DFT results

Ge2SeTe (space group Pmc2_1, orthorhombic), two-dimensional crystal, 2 layers
functional: LDA
remark: doubtful: the cells may differ in a second way, such as a distortion that only some of them made, so their differences needn't come from the stated change
EA: 3.92 eV

Pb2SeTe (space group R-3m), (11-20) surface, 4.5 Å film
functional: HSE06
EA: 3.32 eV

BPC2 (space group P2221), (110) surface, 8.6 Å film
functional: vdW-DF-cx
EA: 4.76 eV

MgSb2O6 (space group P42/mnm), (100) surface, 7.1 Å film
functional: MS2
EA: 6.18 eV

2H-AlN (10-10), 13.5 Å film
functional: PBE+D3
EA: 2.91 eV
measured: AlN (P63mc): electron affinity = 1.9 eV

Al2GaAs3 (1 0 0) (space group I-4m2, tetragonal), 8.0 Å film
functional: PBEsol
EA: 4.25 eV

InGaAlAs3 (11-20) (space group P3m1, trigonal), 4.2 Å film
functional: PBE
EA: 3.64 eV

Ga3As2Sb (1 0 0) (space group I-4m2, tetragonal), 6.3 Å film
functional: BLYP
EA: 4.11 eV

Al2Ga3P5 (1 0 0) (space group I-4m2, tetragonal), 7.8 Å film
functional: LDA
EA: 4.41 eV

As2Te3 (space group C2/m, monoclinic), two-dimensional crystal, 3 layers
functional: PBE+D3(BJ)
EA: 4.20 eV

Cs2Se3 (space group Cmc21), (100) surface, 8.1 Å film
functional: PBE0@PBE
EA: 2.67 eV

RbBSe3 (0 1 0) (space group P2_1/c, monoclinic), 6.1 Å film
functional: PBEsol
EA: 1.99 eV